Intact adsorbed CoCp(CO)2 on bare NiSi(010), in the setting Pnma, whose b is the shortest axis (coverage 0.89 per nm²) was studied in r2SCAN on r2SCAN+rVV10 geometries (remark: the thin slab distorts; the surface is metastable, as it has a lower form; partly dissociated, with a bond stretched by over 18%; a bond of the surface opens), where its work function with the adsorbate equals 4.53 eV.